Computed values

tetragonal ordered SrZr₀.₅Ti₀.₅O₃ (#83) by WC (remark: doubtful: it includes the strain energy of another functional's geometry) -> mixing energy relative to SrTiO₃ and SrZrO₃ in the P4/mbm structure 23.67 meV atom⁻¹